[DFT (LDA)] Ga6 S1 Se3 Te2, ultrathin sheet (remark: doubtful): ionization potential = 5.76 eV
[DFT-PBEsol] tetragonal ordered Ta2Se0.5S0.5 (No. 99): unit-cell edge length a = 3.329 Å, unit cell dimension c = 9.418 Å, ρ_calc = 13.28 g cm⁻³, mean nearest-neighbour distance = 2.634 Å, minimum nearest-neighbour distance = 2.530 Å
[DFT-PBE] monoclinic Ga1 In2 N6 Sc3 (No. 5): volume = 11.8 Å³/atom
[HSE06@PBE] monoclinic O3 Pb1 S1 (No. 11), (010) slab, thickness t = 8.0 Å: ionization potential = 6.80 eV
[DFT-PBE] monoclinic Ge1 Lu2 O7 Si1 (No. 8) (remark: doubtful): hole eff. mass (directional harmonic avg.) = 3.211 m_0
[DFT-PBE] rhombohedral Cd1 Pb1 Te2 (No. 166), (11-20) slab, thickness t = 4.5 Å: mean nearest-neighbour distance = 2.870 Å, film thickness (nucleus to nucleus) = 2.500 Å, minimum nearest-neighbour distance = 2.821 Å
[PBE+D3(BJ)] HfSnSe4 (C2/m): D(E) averaged from about 0.2 eV below to about 0.2 eV above E_F = 0.229 states/eV per atom
[PBE0@PBE] rocksalt AgCl, (001) slab, thickness t = 10.9 Å: theoretical bandgap = 3.33 eV; vs expt.: bulk AgCl (Fm-3m): band gap = 3.28 eV
[WC] Cr (Im-3m), (111) surface, 8.9 Å film: D(E) averaged from about 0.2 eV below to about 0.2 eV above E_F = 0.927 states/eV per atom
[DFT-r2SCAN] hexagonal Ge1 Pd1 Ti1 (No. 189), (10-10) slab, thickness t = 13.2 Å: D(E) averaged from about 0.2 eV below to about 0.2 eV above E_F = 0.434 states/eV per atom
[PW91] bcc Fe (No. 229), (111) slab, thickness t = 12.2 Å: D(E) averaged from about 0.2 eV below to about 0.2 eV above E_F = 1.014 states/eV per atom, spin polarization near the Fermi level = -2.74 %, maximum local spin moment = 3.079 μB
[DFT-PBE] Pb2ZrTiO6 (Pmm2): enthalpy of formation = -2.41 eV atom⁻¹